Compound & System & Functional & Remark & Result \\
\hline
structurally distorted (100)-oriented cubic TaN with a bare surface & surface Ta atom (bonded to 5 N, and to Cl and W of the adsorbate; 0.4 Å below the adsorbate-free surface's top heavy atom; one of 2 alike) beside intact adsorbed WCl5, surface coverage 0.65 nm⁻² & RPBE ΔSCF on r2SCAN+rVV10 geometries & its lab check passed, but had no case like this; the thin slab distorts; the surface is metastable, as it has a lower form; the slab is probably too thin, so it may be 0.4 eV off; its calibration, in a metal, may not carry over & Ta 4f7/2 binding energy (referenced to the Fermi level, calibrated to one measured line) 23.90 eV \\
pristine Ta(110) & surface Ta atom (bonded to 10 Ta, and to Si of the adsorbate; level with the adsorbate-free surface's top heavy atom) beside the adsorbed product of the step SiH4 → SiH3* + H*, surface coverage 0.81 nm⁻² & r2SCAN ΔSCF on r2SCAN+rVV10 geometries & its lab check passed, but had no case like this; the product may have lower forms & Ta 4f7/2 binding energy (referenced to the Fermi level, calibrated to one measured line) 21.81 eV; tantalum 4f7/2 core-electron binding energy shift (ΔCEBE) from the same level in the substrate 0.24 eV; Ta 4f7/2 core-level shift excluding final-state screening, relative to the same line of the substrate 0.31 eV; final-state (screening) contribution to the Ta 4f7/2 binding energy shift from the substrate line -0.07 eV \\